First-principles data

a-SiO2, 1.4 free OH per square nanometre, reaction Si(SCH3)3* + CH3SH(g) → Si(SCH3)4* + H* (on O) at a top Si atom (originally bonded to 4 O), 1.45 nm² supercell by ωB97M-V//r²SCAN+rVV10 (remark: not checked against measurements; a state is an ion pair, not a neutral adsorbed molecule; a state may be metastable; one patch of a glass that a learned potential made; the site is in a strained three-membered ring; the surface is metastable, as it has a lower form) -> reaction energy ΔE for taking up the ligand -0.08 eV
rutile TiO2, Tc substituting for Ti (Tc_Ti), net magnetization 3 μB (q = -2), 4 μB (q = -3) by HSE06 (remark: the carrier moves to other atoms on the way, and a lower barrier may exist; depends on the cell's size; such barriers missed their lab check, and real ones can be far lower) -> ΔEb for electron capture, q = -2 (classical, from potential energy curves along the configuration coordinate) 0.02 eV
clean Mo(110) single-crystal surface, ordered monolayer of C6H6O (R-OH → RO* + ½ H2, R = phenyl), packing density 4.77 molecules/nm², 2 per supercell by optB88-vdW on rev-vdW-DF2 geometries (remark: this kind of calculation missed its lab check; such changes were mostly too negative; noisy by about 0.05 eV) -> work function shift ΔΦ on coating -1.51 eV
uncovered (0001) face of ruthenium, band of the antisymmetric C-H stretch of CH3 bonded to C (6 modes per cell) at the reacting site after the step SiH3(NiPr2) → SiH3* + NiPr2*, 1.0 nm² surface cell by PBEsol (remark: not checked against measurements; the product may have lower forms) -> IR intensity per cell with the field normal to the surface 6.3 km/mol
Si/Ti-terminated Ti5Si3(0001) with one Si atom 5.1 Å below the surface replaced by Rh by rev-vdW-DF2 (remark: this method missed its lab check on pure metals) -> formation energy of substitutional Rh on the Si site (referenced to the elemental solids) 1.12 eV
Ge(111), with one H on each top Ge atom, after replacing 2.4 H per nm² by Br, 1.25 nm² cell by HSE06//r²SCAN+rVV10 (remark: r2SCAN+rVV10 missed its lab check on level shifts) -> E_vac(modified) − E_vac(unmodified), each relative to the potential deep in the slab 0.80 eV
luzonite Ga3AlAs4, Pb substituting for Ga (Pb_Ga), ordered alloy by r²SCAN with HSE06 band edges (remark: spin-orbit coupling matters here, and is left out; this method missed its lab check) -> (1+/0) charge transition level above the VBM 1.23 eV, (1+/0) charge transition level below the CBM 0.44 eV
a-Ta45C30N25, from a melt-quench simulation by PBEsol (remark: some light atoms bonded to each other; a learned potential made the glass) -> typical N–N NN distance 2.70 angstrom, typical N-to-nearest-C distance 2.76 angstrom, typical N-to-nearest-Ta distance 2.03 angstrom, typical C–C NN distance 2.63 angstrom, typical C-to-nearest-Ta distance 2.11 angstrom, typical Ta–Ta NN distance 2.92 angstrom
monoclinic Ga2O3, Be–Li defect pair (Be_Ga–Li_i), charge +1, spin 1/2, on the Ga site with 4 O at a mean 1.84 Å, about Cs symmetry, nucleus: Ga with 6 O at 1.91 to 2.08 Å, 2.08 Å from the atom with the most spin, mean of 2 alike by HSE06 -> ⁶⁹Ga nuclear quadrupole coupling eQV_zz/h -10.4 MHz, quadrupolar asymmetry parameter ηQ 0.63, integrated spin magnetization in the atom's Voronoi volume -0.006 electrons, atomic s spin population ρs (PAW sphere) -0.003 electrons, PAW-sphere p spin population of the atom -0.005 electrons
amorphous InGaZnO4 of low density (4.75 g/cm³), In atom (neighbours O at 2.11, 2.13, 2.20, 2.24, 2.25 and 2.38 Å; nearest metal Ga at 3.04 Å; 3.68 Å from the defect) at interstitial H (charge 0; as a hydroxyl; nearest metals Ga at 2.4 Å, Zn at 2.6 Å, In at 2.7 Å, Ga at 3.2 Å and Zn at 3.2 Å) by HSE06 on r²SCAN geometries (remark: a learned potential made the glass; it may ionize in a larger cell) -> s contribution to the local spin moment in the PAW sphere 0.008 electrons, atomic p spin population (PAW sphere) 0.000 electrons, d contribution to the atomic spin moment inside the PAW sphere 0.001 electrons
SiO2 on Si0.75Ge0.25(001) strained to Si, O atom (bonded to 2 Si at 1.62 to 1.66 Å with an angle of 129°; 5.2 Å from the defect's centre; 0.8 Å into the amorphous SiO2 from the interface) at interstitial H (charge 0; spin moment 1 μB; 0.9 Å into the amorphous SiO2 from the interface) in a stack by PBEsol ΔSCF on HSE06 geometries (remark: atoms' shifts narrowly missed their lab check; one small model of the interface; the alloy is an ordered stand-in; the mean of any spin-split line) -> XPS binding-energy shift of O 1s from the same atom's defect-free value -0.10 eV
the gas-phase protolysis SiHF(CH3)2 + HF → SiHF2CH3 + CH4 by PBE0-D3(BJ)//ωB97X-D3(BJ) (remark: the same calculation in ωB97M-V missed its lab check on activation energies) -> enthalpy of activation at 298 K (singlet pathway, from separated reactants) 114.0 kJ/mol
SnF4(001), top Sn atom (originally bonded to 6 F) carrying 3 Me2amd (the surface has 3 F fewer; Me2amd = N,N'-dimethylacetamidinate), 1.65 nm² supercell by r²SCAN+rVV10 (remark: a state may be metastable) -> QTAIM charge of the Sn atom 2.35 e, net Bader charge of all ligands -1.03 e, outward shift of the Sn atom 2.75 angstrom, shortest bond distance from the Sn atom to the surface 2.18 angstrom, no. of Sn-surface bonds left 1
solid Cu(C8H23Si3)(C11H20N2) (C8H23Si3 has SMILES CC[Si-]([Si](C)(C)C)[Si](C)(C)C, C11H20N2 has SMILES CC(C)(C)n1[c-][n+](C(C)(C)C)cc1), P-1 molecular crystal with 2 formula units in the primitive unit cell by PBE0-D4//rev-vdW-DF2 (remark: the same calculation in rev-vdW-DF2 missed its lab check on differences between like compounds) -> electronic sublimation energy (no vibrational corrections) 132.3 kJ/mol, enthalpy of sublimation at 298 K 128.2 kJ/mol, D4 dispersion contribution to the static sublimation energy 145.4 kJ/mol
fluorinated α-Al2O3(1-102), with 8.2 terminal F and 8.2 bridging F per nm², etch step *AlF + *O + HF(g) + H2O(g) → *AlF-F + *O-H + H2O(g), where F is shared with Al (HF splitting its H-F bond over AlF and O, with H2O as the proton's relay), at a site with one Al that starts bonded to O at 1.83, O at 1.85, O at 1.88, O at 1.94, O at 2.00 and F at 1.93 Å, 1.22 nm² cell by HSE06-D3(BJ)//r²SCAN+rVV10 (remark: not checked against measurements; a barrierless path may exist; a better way to the gas may need less; a higher saddle may lie on the way; no saddle was found; other bonds change too; the surface is metastable, as it has a lower form) -> ΔE‡ relative to the initial state of the path 3.50 eV
a-In-Zn-O (cation ratio In:Zn = 2:1), O atom (neighbours In at 2.04 Å (which has 5 O), In at 2.10 Å (5 O), In at 2.10 Å (5 O); 3.03 Å from the defect) at an O vacancy (charge +2; the missing O was bonded to 4 In and 1 Zn; nearest metals Zn at 2.3 Å, In at 2.4 Å, In at 2.4 Å, In at 2.5 Å and In at 2.8 Å), 1 eV broadening, energies calibrated against the measured ZnO peak by r²SCAN with half a core hole (remark: such values missed their lab check; a learned potential made the glass; includes a lasting rearrangement of the glass) -> rising-edge energy at 0.25 Mb in the O K-edge absorption spectrum 530.86 eV, normalized first moment of the O K-edge XAS spectrum over 528–548 eV 538.58 eV, O K-edge XAS peak position (1st of 3 peaks) 532.9 eV, O K-edge photoabsorption peak location (no. 2 of 3) 537.3 eV, O K-edge absorption peak energy (3rd of 3 peaks) 541.0 eV
amorphous mixed oxide of indium, gallium and zinc in the atomic proportions 1:3:2, O atom (bonded to 1 In and 2 Ga at 1.83 to 2.12 Å), non-defective cell, melt-quench realization 8 by r²SCAN with semicore states (remark: such values missed their lab check; a learned potential made the glass) -> nuclear quadrupole coupling constant C_Q of ¹⁷O 4.94 MHz
cubic GaSb (F-43m, No. 216), [211] tensile deformation with full transverse and shear relaxation by r2SCAN -> minimum acoustic wave modulus ρv_min² (17.5% strain in tension) 8.3 GPa
the aqueous cleavage of the Ge-Si bond of GeH(SiH3)(OH)-SiH3 (a cluster model of SiGe) by F⁻ with NH4⁺, 3 further explicit waters, etchant at 1 mol/L, its parts already together, direct path with no adduct by ωB97M-V/C-PCM//B3LYP-D4 (remark: this method missed its lab check; rough, as its top isn't a saddle; ωB97M-V's barriers for Ge and SiGe are far above those from measured etch rates) -> Gibbs energy of activation at 25 °C taken as the largest increase from the reactants or any preceding minimum 131.6 kJ/mol, decadic logarithm of the Eyring–Polanyi rate per bond in s⁻¹ at 25 °C with the pre-formed etchant complex at 1 mol dm⁻³ -10.3
a-In-Zn-O (cation ratio In:Zn = 5:1), O atom (bonded to 3 In at 2.16 to 2.18 Å), non-defective cell, melt-quench realization 5 by r²SCAN with semicore states (remark: such values missed their lab check; a learned potential made the glass) -> nuclear quadrupole coupling constant C_Q of ¹⁷O 5.30 MHz
tetragonal HfSiO4 (I41/amd, No. 141), Ti–vacancy defect pair (Ti_Hf–V_O), charge -1, spin 1/2, about Cs symmetry, nucleus: Ti with 7 O at 2.11 to 2.27 Å, part of the defect and with the most spin by PBEsol on HSE06 geometries (remark: transition-metal guests' couplings missed their lab check; the orbital term is left out, and may be large) -> axial component of the ⁴⁷Ti hyperfine tensor, (A∥ − a_iso)/2 16.8 MHz
hexagonal La2O3, Al substituting for La (Al_La), chemical potentials referenced to the elemental phases by HSE06 (remark: a hybrid suits this metal reservoir poorly; not checked against measurements) -> defect formation energy E^f for a mid-gap Fermi level 1.90 eV, stable charge state q at midgap EF 0.00 e, formation energy at the VBM for charge state +3 -0.76 eV, formation energy at the VBM for charge state +2 -0.26 eV, formation energy at the VBM for charge state 0 1.90 eV, formation energy at the VBM for charge state -1 6.71 eV
freestanding ZrO2 membrane with (111) faces and 6 cation layers, derived from the monoclinic P21/c polymorph, 1 Zr of the second cation layer replaced by Sr, with 1 O vacancy, per 49 Å² cell, no adsorbates by r²SCAN+rVV10 (remark: not checked against measurements; includes a lasting rearrangement of the host) -> mean bond-vector displacement upon doping in cation plane 1 from the face nearest the dopants 0.81 angstrom, mean bond-vector displacement upon doping in cation plane 2 from the face nearest the dopants 0.45 angstrom, mean bond-vector displacement upon doping in cation plane 3 from the face nearest the dopants 0.16 angstrom, mean bond-vector displacement upon doping in cation plane 4 from the face nearest the dopants 0.09 angstrom, mean bond-vector displacement upon doping in cation plane 5 from the face nearest the dopants 0.04 angstrom, mean bond-vector displacement upon doping in cation plane 6 from the face nearest the dopants 0.02 angstrom
amorphous mixed oxide of indium, gallium and zinc in the atomic proportions 2:3:1, O atom (bonded to 1 In and 2 Ga; 3.93 Å from the defect) at an O vacancy (charge +2; the missing O was bonded to 3 In; nearest metals In at 2.2 Å, In at 2.4 Å, In at 2.7 Å, Ga at 2.8 Å and Zn at 3.3 Å) by HSE06 on r²SCAN geometries (remark: such values missed their lab check; a learned potential made the glass; the sign means little, as η is near 1) -> nuclear quadrupole coupling constant C_Q of ¹⁷O -5.84 MHz